Simulation summary

compound & symmetry & case & theory & remark & result \\
\hline
HgPdTl2I6 & C2/m & - & r2SCAN & - & calculated Eg^dir 1.497 eV \\
Tl2LaRbBr6 & R3 & - & r2SCAN & - & atomic volume 42.1 A^3/atom \\
Rh5W3 & Amm2 & - & PET-OMat-S (machine-learned potential) & - & incompressibility 272 GPa \\
GaPtHf & P63/mmc & - & MACE-MPA-0 (machine-learned potential) & - & elastic modulus C44 39.99 GPa; Poisson's ratio (Voigt–Reuss–Hill average) 0.344; polycrystalline P-wave velocity 3.998 km/s; aggregate shear-wave velocity VS 1.950 km/s; Debye characteristic temperature from elastic data 252.9 K \\
SnBe2SiAs4 & I-4 & - & r2SCAN+rVV10 & - & hole effective mass mh* harmonically averaged over directions 0.203 m_e \\
tantalum(IV) selenide (TaSe2) & R-3m & -2.25% uniaxial strain along [11-20], other dimensions held & r2SCAN+D3(BJ) & - & DOS within ~0.2 eV of EF 0.505 states/eV per atom; average band velocity magnitude at EF 5.303 10⁵ m/s; strain energy 5.138 meV atom⁻¹; stress along the uniaxial loading direction (positive for tension) -3.370 GPa \\
NbCo2Si2 & I4/mmm & +1.6% biaxial strain in the (100) plane & HSE06 & - & atomic volume 12.6 A^3/atom \\
BaCaAuGa & R3m & - & WC & doubtful: it includes the strain energy of another functional's geometry & enthalpy of formation -0.53 eV per atom \\
SrN3Br & P21/m & - & r2SCAN & - & lowest zone-centre optic mode frequency (negative when imaginary) 75.22 cm⁻¹; ε∞ (isotropic average) 3.227; zero-frequency electronic refractive index (directional average) 1.796 \\
Al2In3PSb4 & R3m & +3% biaxial strain in the (0001) plane & r2SCAN & without LO-TO splitting & ω_max(Γ) 412 cm⁻¹ \\
Cd2Ca3Ba5 & P1 & - & optB88-vdW & doubtful: it includes the strain energy of another functional's geometry & mixing energy relative to Ca4Cd and Ba4Cd in the I4/m structure 23.21 meV atom⁻¹ \\
Pt3S2Se4 & P-3m1 & - & optB88-vdW & - & atomic volume 20.6 A^3/atom \\